Calculated properties

[HSE06 hybrid DFT] an As dangling bond (backed by one As, one Ga and one In) with S in place of the As near the interface of Al2O3 on As-terminated In0.5Ga0.5As(001), 0.9 Å into the In0.5Ga0.5As from interface 1, the upper As-terminated (001) face of In0.5Ga0.5As against Al2O3 (remark: one site in one model; includes a wider rearrangement of the stack; this method missed its lab check): Et − Ev (0/-2), In0.5Ga0.5As = 0.39 eV